At the r²SCAN level, an In atom (neighbours O at 2.05, 2.07, 2.10 and 2.20 Å; nearest metal Ga at 2.98 Å; 2.12 Å from the defect) at an O vacancy (charge +1; the missing O was bonded to 2 In, 1 Ga and 1 Zn; nearest metals Ga at 1.6 Å, Zn at 2.0 Å, In at 2.1 Å, In at 2.5 Å and Zn at 3.3 Å) in amorphous InGaZnO4 (cooled at 3 K/ps) (remark: not checked against measurements; a learned potential made the glass; this method's Ga and In couplings were 30 to 70% too small in two measured radicals; the isotropic part lacks core polarization; this form is never the stable one in HSE06) shows a ¹¹⁵In isotropic hyperfine coupling constant of 375 MHz, a ¹¹⁵In A-tensor principal value (smallest by absolute value) of 340 MHz, an intermediate-magnitude principal value of the ¹¹⁵In hyperfine tensor of 346 MHz and a largest-magnitude principal value of the ¹¹⁵In hyperfine tensor of 440 MHz.
According to r²SCAN, an In atom (neighbours O at 2.07, 2.16, 2.19, 2.27 and 2.32 Å; nearest metal Zn at 2.94 Å; 1.99 Å from the defect) at an O vacancy (charge +1; the missing O was bonded to 4 In; nearest metals In at 2.0 Å, In at 2.0 Å, In at 2.3 Å, In at 3.6 Å and In at 3.7 Å) in amorphous In-Ga-Zn oxide (In:Ga:Zn = 5:1:3) (remark: not checked against measurements; a learned potential made the glass; it may ionize in a larger cell; this method's Ga and In couplings were 30 to 70% too small in two measured radicals; the isotropic part lacks core polarization; this form is never the stable one in HSE06) has a ¹¹⁵In isotropic hyperfine coupling constant of 1203 MHz, a ¹¹⁵In A-tensor principal value (smallest by absolute value) of 1166 MHz, an intermediate-magnitude principal value of the ¹¹⁵In hyperfine tensor of 1169 MHz and a largest-magnitude principal value of the ¹¹⁵In hyperfine tensor of 1273 MHz.
According to HSE06 on r²SCAN geometries, an In atom (neighbours O at 2.05, 2.12, 2.15 and 2.35 Å; nearest metal In at 3.25 Å; 1.46 Å from the defect) with the most spin in its sphere at an O vacancy (charge +1; the missing O was bonded to 3 In; nearest metals In at 1.5 Å, In at 1.9 Å, In at 3.4 Å, Zn at 3.5 Å and In at 3.5 Å) in amorphous oxide of In and Zn in the atomic ratio 2:1 (remark: not checked against measurements; a learned potential made the glass; it may ionize in a larger cell; this method's Ga and In couplings were 30 to 70% too small in two measured radicals; the isotropic part lacks core polarization; this form is never the stable one in HSE06) has a ¹¹⁵In isotropic hyperfine coupling constant of 2457 MHz, a ¹¹⁵In A-tensor principal value (smallest by absolute value) of 2373 MHz, an intermediate-magnitude principal value of the ¹¹⁵In hyperfine tensor of 2378 MHz and a largest-magnitude principal value of the ¹¹⁵In hyperfine tensor of 2620 MHz.
According to HSE06 on r²SCAN geometries, an In atom (neighbours O at 2.09, 2.10, 2.11, 2.17 and 2.21 Å; nearest metal Zn at 2.93 Å; 4.61 Å from the defect) at interstitial H (charge 0; as H on metal; nearest metals Zn at 1.7 Å, Zn at 1.8 Å, Zn at 2.9 Å, Zn at 3.2 Å and Zn at 3.2 Å) in amorphous oxide of In and Zn in the atomic ratio 1:5 (remark: a learned potential made the glass; this method's Ga and In couplings were 30 to 70% too small in two measured radicals; the isotropic part lacks core polarization; this form is never the stable one in HSE06) has a ¹¹⁵In isotropic hyperfine coupling constant of -47.9 MHz, a ¹¹⁵In A-tensor principal value (smallest by absolute value) of -43.7 MHz, an intermediate-magnitude principal value of the ¹¹⁵In hyperfine tensor of -49.7 MHz and a largest-magnitude principal value of the ¹¹⁵In hyperfine tensor of -50.5 MHz.
At the r²SCAN level, an In atom (neighbours O at 2.15, 2.17, 2.18, 2.20, 2.22 and 2.25 Å; nearest metal Zn at 2.98 Å; 4.58 Å from the defect) at interstitial H (charge 0; as H on metal; nearest metals Zn at 1.8 Å, Ga at 2.6 Å, Zn at 2.8 Å, In at 2.8 Å and In at 3.1 Å) in amorphous In-Ga-Zn oxide (In:Ga:Zn = 4:2:3) (remark: a learned potential made the glass; the structure isn't a minimum in HSE06; this method's Ga and In couplings were 30 to 70% too small in two measured radicals; the isotropic part lacks core polarization; this form is never the stable one in HSE06) shows a ¹¹⁵In isotropic hyperfine coupling constant of 63.9 MHz, a ¹¹⁵In A-tensor principal value (smallest by absolute value) of 58.5 MHz, an intermediate-magnitude principal value of the ¹¹⁵In hyperfine tensor of 59.1 MHz and a largest-magnitude principal value of the ¹¹⁵In hyperfine tensor of 74.2 MHz.
According to HSE06 on r²SCAN geometries, an In atom (neighbours O at 2.03, 2.06, 2.10, 2.21 and 2.30 Å; nearest metal Ga at 3.13 Å; 2.44 Å from the defect) at an O vacancy (charge +1; the missing O was bonded to 3 In; nearest metals In at 2.1 Å, In at 2.4 Å, In at 3.2 Å, In at 3.3 Å and Ga at 3.5 Å) in In-Ga-Zn oxide (amorphous, 3:2:1 metal atomic ratio) (remark: not checked against measurements; a learned potential made the glass; it may ionize in a larger cell; this method's Ga and In couplings were 30 to 70% too small in two measured radicals; the isotropic part lacks core polarization; this form is never the stable one in HSE06) has a ¹¹⁵In isotropic hyperfine coupling constant of 637 MHz, a ¹¹⁵In A-tensor principal value (smallest by absolute value) of 624 MHz, an intermediate-magnitude principal value of the ¹¹⁵In hyperfine tensor of 625 MHz and a largest-magnitude principal value of the ¹¹⁵In hyperfine tensor of 662 MHz.
According to HSE06 on r²SCAN geometries, an In atom (neighbours O at 2.03, 2.09, 2.12, 2.24 and 2.26 Å; nearest metal Zn at 3.01 Å; 3.2 Å from the defect) at interstitial H (charge 0; as H on metal; nearest metals Zn at 1.8 Å, Zn at 2.0 Å, In at 2.3 Å, In at 3.0 Å and Zn at 3.1 Å) in amorphous In-Zn oxide (In:Zn = 1:3) (remark: a learned potential made the glass; the structure isn't a minimum in HSE06; this method's Ga and In couplings were 30 to 70% too small in two measured radicals; the isotropic part lacks core polarization; this form is never the stable one in HSE06) has a ¹¹⁵In isotropic hyperfine coupling constant of -44.3 MHz, a ¹¹⁵In A-tensor principal value (smallest by absolute value) of -43.8 MHz, an intermediate-magnitude principal value of the ¹¹⁵In hyperfine tensor of -44.2 MHz and a largest-magnitude principal value of the ¹¹⁵In hyperfine tensor of -44.9 MHz.
At the LAK on r²SCAN geometries level, an In atom (neighbours O at 2.11, 2.16, 2.20, 2.25, 2.25 and 2.26 Å; nearest metal Zn at 3.03 Å; 4.66 Å from the defect) at an O vacancy (charge +1; the missing O was bonded to 1 In, 1 Ga and 2 Zn; nearest metals Ga at 1.7 Å, Zn at 2.2 Å, In at 2.4 Å, Zn at 2.9 Å and Ga at 3.2 Å) in In-Ga-Zn oxide (amorphous, 1:1:2 metal atomic ratio) (remark: not checked against measurements; a learned potential made the glass; the isotropic part lacks core polarization; this form is never the stable one in HSE06) shows a ¹¹⁵In isotropic hyperfine coupling constant of 40.4 MHz, a ¹¹⁵In A-tensor principal value (smallest by absolute value) of 36.6 MHz, an intermediate-magnitude principal value of the ¹¹⁵In hyperfine tensor of 37.0 MHz and a largest-magnitude principal value of the ¹¹⁵In hyperfine tensor of 47.7 MHz.